Calculated properties

Q: What does r2SCAN-D4//ωB97X-D3(BJ) give for Cl⁻ formation from gas-phase NCl by electron attachment with loss of atomic N (remark: not checked against measurements)?
A: The thermochemical onset at 0 K is -0.55 eV.

Task: estimate the PBE0-D3(BJ)//ωB97X-D3(BJ) result for the gas-phase dissociative electron attachment e⁻ + TaO(OMe)2 → Ta(OMe)2 + O⁻ (remark: not checked against measurements; a ground state's spin is unsure).
Answer: thermochemical onset at 0 K 6.37 eV

Q: What does PBE0-D3(BJ)//ωB97X-D3(BJ) give for the gas-phase dissociative electron attachment e⁻ + SeH(SMe) → SeH⁻ + SMe (remark: not checked against measurements)?
A: The thermochemical onset at 0 K is 0.28 eV.

Task: estimate the CCSD(T)//ωB97X-D3(BJ) result for dissociative electron attachment to gas-phase Ni(CO)₂ producing Ni(CO)⁻ and CO (remark: not checked against measurements).
Answer: thermochemical onset at 0 K 1.14 eV

Q: What does CCSD(T)//ωB97X-D3(BJ) give for gas-phase negative ion formation via e⁻ + SnH₃ → SnH₂⁻ + H (remark: not checked against measurements)?
A: The thermochemical onset at 0 K is 0.84 eV.

Q: What does r2SCAN-D4//ωB97X-D3(BJ) give for the gas-phase ion-pair formation e⁻ + AlCl(NEtMe) → Al(NEtMe)⁺ + Cl⁻ + e⁻ (remark: not checked against measurements)?
A: The thermochemical onset at 0 K is 7.68 eV.

Task: estimate the B2GP-PLYP-D3(BJ)//ωB97X-D3(BJ) result for the gas-phase dissociative ionization e⁻ + CdMe → Cd + CH3⁺ + 2 e⁻ (remark: not checked against measurements).
Answer: thermochemical onset at 0 K 10.13 eV

Q: What does ωB97M-V//ωB97X-D3(BJ) give for the gas-phase dissociative ionization e⁻ + BEt3 → BEt2 + C2H5⁺ + 2 e⁻ (remark: not checked against measurements)?
A: The thermochemical onset at 0 K is 12.31 eV.

Q: What does r2SCAN-D4//ωB97X-D3(BJ) give for the gas-phase dissociative electron attachment e⁻ + MoCp(OH)2 → Mo(OH)2 + Cp⁻ (remark: not checked against measurements; a ground state's spin is unsure)?
A: The thermochemical onset at 0 K is 1.63 eV.

Task: estimate the r2SCAN-D4//ωB97X-D3(BJ) result for the gas-phase dissociative ionization e⁻ + SnH2Cl2 → SnH2Cl⁺ + Cl + 2 e⁻ (remark: not checked against measurements).
Answer: thermochemical onset at 0 K 11.79 eV

Q: What does CCSD(T)//ωB97X-D3(BJ) give for the gas-phase ion-pair formation e⁻ + SnH2Ph → SnHPh⁺ + H⁻ + e⁻ (remark: not checked against measurements)?
A: The thermochemical onset at 0 K is 9.11 eV.

Q: What does PBE0-D3(BJ)//ωB97X-D3(BJ) give for the gas-phase dissociative ionization e⁻ + BMe(OH2) → B(OH2)⁺ + CH3 + 2 e⁻ (remark: not checked against measurements)?
A: The thermochemical onset at 0 K is 10.20 eV.